Simulation summary

| Formula | Symmetry | Method | Heat of formation [eV per atom] |
|---|---|---|---|
| Ca2Rh3 | Cmce, #64 | DFT (r2SCAN) | -0.36 |
| Ag2CdGeTe4 | I-4, #82 | r2SCAN+rVV10 | -0.17 |
| SrLa2Te4 | I-42d, #122 | DFT (r2SCAN) | -1.92 |
| TaNb2W2 | I4/mmm, #139 | r2SCAN+rVV10 | -0.06 |
| Rb4TlSbCl12 | P4/mmm, #123 | r2SCAN+rVV10 | -1.62 |
| Y8Ni8RuBi7 | F-43m, #216 | DFT (r2SCAN) | -0.60 |
| CaYO(BO3) | Pnma | DFT (r2SCAN) | -3.38 |
| Ca7Al3N2 | Cmmm, #65 | DFT (r2SCAN) | -0.59 |
| beta-lithium metagallate | - | DFT (r2SCAN) | -2.22 |
| Mg3Hg12FeS16 | I-43m, #217 | r2SCAN+rVV10 | -0.48 |
| Ba2GeSe4 | P21/m, #11 | r2SCAN+rVV10 | -1.60 |
| Ga4GeSb2Te | I-4, #82 | DFT (r2SCAN) | -0.23 |
| ScMgIr2 | P4/mmm, #123 | DFT (r2SCAN) | -0.77 |
| ZnInON | Pca21, #29 | DFT (r2SCAN) | -0.83 |
| Y3C2 | Fddd, #70 | r2SCAN+rVV10 | -0.42 |
| La2CuInW4O16 | P1, #1 | hybrid DFT (HSE06) | -2.31 |
| Ba3InN | C2/m, #12 | DFT (r2SCAN) | -0.60 |
| Zr5GaSn3 | P63/mcm | DFT (r2SCAN) | -0.72 |
| Na8Sr | I4/mmm, #139 | DFT (r2SCAN) | 0.02 |
| double perovskite Sr2MgTeO6 | I4/m, #87 | DFT (r2SCAN) | -2.57 |
| BaThCl6 | P-6, #174 | r2SCAN+rVV10 | -2.75 |
| Rh5B4 | P63/mmc, #194 | DFT (r2SCAN) | -0.41 |
| RbAgSn3 | I4mm, #107 | r2SCAN+rVV10 | -0.17 |
| K5ScO4 | Pmmn, #59 | r2SCAN+rVV10 | -1.97 |